First-principles data

| formula | symmetry | system | theory | formation energy from competing phases (BEEF-vdW) [meV per atom] |
|---|---|---|---|---|
| Ga$_{2}$Ti$_{2}$O$_{7}$ | C2/m, monoclinic | compare: mixture | BEEF-vdW against the same mixture relaxed again | 29 |